ωB97X-D3(BJ) gives the reactant complex of the gas-phase protolysis WH2Cp2 + HBr → WHCp2Br + H2 (singlet spin state) a W–H distance (bond broken in the reaction) of 1.71 Å, a MBO(W–H) for the bond broken during the reaction of 0.84, a H–Br distance (bond broken in the reaction) of 1.47 Å, a MBO(H–Br) for the bond broken during the reaction of 0.83, a W-Br internuclear distance for the bond formed in going from reactants to products of 4.04 Å and a W-Br Mayer bond order (bond formed by the reaction) of 0.06. RPBE on r2SCAN geometries gives Sn at an W site in a-W$_{50}$Si$_{20}$N$_{30}$ (unweighted average over sites) (remark: not checked against measurements; a learned potential made the glass; only 1 site gave a value; sites were chosen for an easy hop of the host's atom) an E$_b$(solute–V_W), neighbouring pair, positive for attraction of 0.61 eV, a migration barrier into a neighboring W vacancy of 0.84 eV and a vacancy-mechanism activation energy referenced to W self-diffusion, ΔE$_m$ − E$_b$ with E$_b$ positive for attraction of -1.86 eV.